[HSE06] 2H-AlN, vacancy–Ge complex (VN–GeAl), charge -3, spin 1/2, about Cs symmetry, nucleus: Al with 4 N at 1.83 to 2.02 Å, 2.77 Å from the atom with the most spin (remark: the sign means little, as η is near 1): ²⁷Al CQ = -8.91 MHz, quadrupole asymmetry parameter = 0.92